Simulation summary

Within GGA-PBE, a sheet of W2S3Se (+2% biaxial strain in its plane) is found to have an electron effective mass m* of 0.29 mₑ.
Within EAM (force field), CuAl₃ [C2/m] is found to have a mean atomic volume of 14 Å3/atom.
Na₂Li₃CrF₈ [R3̄m] was studied in PBE+U, where its largest on-site spin moment equals 2.910 Bohr magnetons.
InGaAl2Se6 [P-3m1] (-1.5% biaxial strain in the (10-10) plane) was studied in PBE+D3(BJ), where its c-axis length equals 18.06 Å, its crystallographic density Dx equals 5.089 g/cm^3, its mean nearest-neighbour (NN) spacing equals 2.519 Å, its minimum distance from Al to its nearest neighbors equals 2.378 Å, its largest Al–ligand distance in the first coordination shell equals 2.443 Å and its lattice strain Δd/d0 of the (101̄0) planes equals 1.723 %.
Within PET-OMAD-S (machine-learned potential), CsSnClI2 [Pmmm] (remark: without LO-TO splitting) is found to have a top zone-centre optical mode of 116 cm^-1.
Within GGA-PBEsol, SnGeO4 [Cmmm] (+3% uniaxial strain along [100]) is found to have a unit-cell parameter a of 6.644 Å, a cell length b of 6.586 Å, a c-axis length of 3.020 Å, a crystallographic density Dx of 6.416 g/cm^3, a mean nearest-neighbour (NN) spacing of 1.953 Å and a minimum distance from Ge to its nearest neighbors of 1.929 Å.
ordered In₀.₆Ga₀.₄N [Cm] (uniaxial strain ε = -0.75% along [010]) was studied in DFT-LDA, where its calculated lowest direct bandgap equals 0.255 eV.
Within WC, CoNiSi₂ [Pmn2₁] is found to have an average DOS within approximately ±0.2 eV of the Fermi level of 0.326 states/eV per atom.